Formula  Space group  System  Functional  Remark  Energy difference ΔE with respect to the P2/m ordered configuration [meV/atom]
orthorhombic Hf<sub>2</sub>TaNbC<sub>4</sub> (hafnium tantalum niobium carbide)  #74  Imma ordering, 62% unlike pairs  revPBE  doubtful: it includes the strain energy of another functional's geometry  12.99
YSc2N3  P-3m1  -  SCAN  doubtful: it includes the strain energy of another functional's geometry  -18.03
monoclinic MgZn<sub>2</sub>O<sub>3</sub> (magnesium zinc oxide)  #11  -  DFT-PBE  -  0.144
monoclinic intermetallic NbMo<sub>3</sub>  #12  R-3m ordering  SevenNet-0 (machine-learned potential)  -  8.743
monoclinic intermetallic TaNbW<sub>2</sub>  #12  C2/m ordering, 44% unlike pairs  PET-OMat-S (machine-learned potential)  -  0.755
Sn2S3Se  P21/m  -  r2SCAN+rVV10  doubtful: it includes the strain energy of another functional's geometry  -1.149
monoclinic Ge<sub>3</sub>SiO<sub>8</sub>  #9  -  HSE03  doubtful: it includes the strain energy of another functional's geometry  -2.446
triclinic intermetallic WMo<sub>3</sub>  #2  -  TPSS  doubtful: it includes the strain energy of another functional's geometry  -0.347
TaNbO5  P21/m  -  MACE-MPA-0 (machine-learned potential)  -  1.338
orthorhombic Y<sub>2</sub>GaAlN<sub>4</sub> (yttrium gallium aluminum nitride)  #65  -  AM05  doubtful: it includes the strain energy of another functional's geometry  118.1
monoclinic BiSbTe<sub>3</sub>  #11  -  PBE+D3(BJ)  -  -0.787
monoclinic PbSnSSe  #11  -  HSE03  doubtful: it includes the strain energy of another functional's geometry  -11.72